## GaGeMn in Fmmm
vdW-DF-cx results
density of states within about 0.4 eV of the Fermi level: 0.595 states/eV per atom
spin polarisation near the Fermi level: -3.13 %